First-principles data

## amorphous Al2O3 surface with an OH density of 7.2 nm⁻², MoF6 adsorbed on a full inhibitor layer of (dimethylamino)trimethylsilane (bound by SiMe3(NMe2) + H* → SiC3H9* + C2H7N; 2.7 per nm²), supercell area of 1.11 nm²
r²SCAN+rVV10 results
remark: one patch of a glass that a learned potential made; the slab has a lower form
closest F···H contact, F of the molecule to H of the surface: 1.86 Å
z-position of the precursor Mo relative to the top heavy atom of the undisturbed layer: -1.1 Å
net charge of the adsorbed molecule by Bader charge analysis: -0.15 e

## TiN(111) capped by 1 ML O in the next-layer N positions, with one in three O bearing H, MoOF4 adsorbed, supercell area of 0.93 nm²
r²SCAN+rVV10 results
remark: crowded by its periodic images; the adsorbed molecule is an ion
closest F···H contact, F of the molecule to H of the surface: 1.55 Å
largest relative Mo–F bond length change (elongation) in the adsorbed molecule: 6 %
net charge of the adsorbed molecule by Bader charge analysis: -0.68 e